Simulation summary

r²SCAN on r²SCAN+rVV10 geometries gives a surface Ni atom (bonded to 4 Si, and to C and Ni of the adsorbate; 0.3 Å above the adsorbate-free surface's top heavy atom) beside reacted Ni(CO)4 (split into C3NiO3 (on Ni and Si) and CO (on Ni)) on bare NiSi(010), in the setting Pnma, whose b is the shortest axis (coverage 0.89 per nm²) (remark: the thin slab distorts; the surface is metastable, as it has a lower form; other products may be lower) a Q$_{Bader}$ of Ni (ground state) of -0.26 e and a net Bader charge of the core-ionized nickel atom, core-hole charge included of 0.04 e. r²SCAN+rVV10 predicts that Ni adatom on free-standing 1H-MoS$_2$ monolayer with a θ = 21.8° 5-7 tilt GB featuring S-S bonds (at the site where it adsorbs) has a Bader charge of Ni of 0.33 e, a Hirshfeld magnetic moment of Ni of 0.36 μ_B, a total magnetization of 0 μ_B, a closest Ni–S distance of 2.14 Å and a closest Ni–Mo distance of 2.58 Å.